## Li2CeN2 [P-3m1]
hybrid DFT (HSE06) results
computed minimum direct band gap: 2.80 eV

## monoclinic K2Pb2S3 [P2_1/m, #11]
DFT (PBEsol) results
mean atomic volume: 33.2 Å³ per atom

## K2Au3Pb [P63/mmc]
DFT (r2SCAN) results
magnetic moment: 0.00 μB per atom

## PtI3Cl [P-1]
hybrid DFT (HSE06) results
computed minimum direct band gap: 1.27 eV

## CsCd4Sb3 [P4/mmm]
r2SCAN+rVV10 results
heat of formation: -0.28 eV per atom

## monoclinic CeCu2K2S4 [C2/m, #12]
DFT (r2SCAN) results
D_calc: 3.88 g cm⁻³
decomposition energy ΔEd (compound minus competing phases): -10 meV atom⁻¹
cohesion energy: 4.19 eV per atom

## hexagonal AsNi2Se [P-6m2, #187]
DFT (PBE) results
shear modulus: 39 GPa
elastic modulus (E): 106 GPa

## triclinic As3BrS6 [P1, #1]
r2SCAN+D4 results
mean atomic volume: 28.2 Å³ per atom

## Y3PS3 [R3c]
DFT (r2SCAN) results
magnetic moment: 0.00 μB per atom

## orthorhombic KMnO4 [Pnma, #62], non-spin-polarized
DFT (r2SCAN) results
heat of formation: -1.56 eV per atom
observed: KMnO4 (Pnma): formation enthalpy = -813 kJ/mol (298 K)

## Ba2Eu2Hf3O10 [I4/mmm]
DFT (PBE) results
D_calc: 8.25 g cm⁻³
decomposition energy ΔEd (compound minus competing phases): 24 meV atom⁻¹
cohesion energy: 6.65 eV per atom

## LiFe3O6 [R3]
PBE+U results
heat of formation: -1.57 eV per atom

## CsBaBi [P4/nmm]
DFT (PBE) results
magnetic moment: 0.00 μB per atom

## tetragonal BiHgK [P4/nmm, #129]
r2SCAN+rVV10 results
mean atomic volume: 33.4 Å³ per atom

## triclinic FeNiSi2 [P1, #1]
DFT (r2SCAN) results
heat of formation: -0.39 eV per atom

## triclinic Mg(HSO4)2·2H2O [P-1, #2]
r2SCAN+D3 results
magnetic moment: 0.00 μB per atom